Simulation summary

amorphous La58Ba42 oxide by r2SCAN+rVV10 (remark: a learned potential made the glass; this method failed its lab check; its conductivities tend to be low) => Allen-Feldman thermal conductivity (600 K) 0.649 W/(m K)
amorphous As19P15Sb10Te56 by r2SCAN+rVV10 (remark: a learned potential made the glass) => density 5.321 g/cm³, Young's modulus 19.551 GPa, mean coordination 2.553, mean bond length 2.668 Å, formation energy 0.104 eV/atom
amorphous Fe69Co18Zr7P6 by r2SCAN meta-GGA (remark: a learned potential made the glass) => density 7.579 g/cm³, mean coordination 12.52, mean bond length 2.614 Å, formation energy -0.019 eV/atom
amorphous 81SiO2-10.1B2O3-8.9La2O3 (mol%) by r2SCAN+rVV10 (remark: a learned potential made the glass; this method failed its lab check; its conductivities tend to be low) => Allen-Feldman thermal conductivity (600 K) 0.825 W/(m K)
amorphous Si50B25Li25 oxide by r2SCAN+rVV10 (remark: a learned potential made the glass) => mean Born charge (B) 2.17 e, mean Born charge (Li) 1.06 e, mean Born charge (O) -1.60 e, mean Born charge (Si) 3.19 e
amorphous 53.8Al2O3-29.2ZrO2-16.9HfO2 (mol%) by r2SCAN meta-GGA (remark: a learned potential made the glass) => static dielectric constant 13.157
amorphous 40.4ZrO2-29.5HfO2-20.8TiO2-9.3La2O3 (mol%) by r2SCAN+rVV10 (remark: a learned potential made the glass) => density 6.45 g/cm³
amorphous Co75B14Fe11 by r2SCAN meta-GGA (remark: a learned potential made the glass) => harmonic heat capacity (100 K) 0.230 J/(g K), harmonic heat capacity (150 K) 0.321 J/(g K), harmonic heat capacity (200 K) 0.373 J/(g K), harmonic heat capacity (250 K) 0.404 J/(g K), harmonic heat capacity (300 K) 0.424 J/(g K), harmonic heat capacity (400 K) 0.447 J/(g K)